{"formula": "NaTaO3", "sg": "Fd-3m", "xc": "DFT (r2SCAN)", "electronic contribution to the dielectric constant": 3.95, "lowest optical phonon frequency [cm-1]": 22, "highest zone-centre vibrational frequency including the LO shift [cm-1]": 907, "in-phase vibration frequency of Na and its periodic replicas [cm-1]": 121}
{"formula": "rock-salt BiSe", "xc": "r²SCAN+rVV10", "calculated band-gap energy [eV]": 0.0}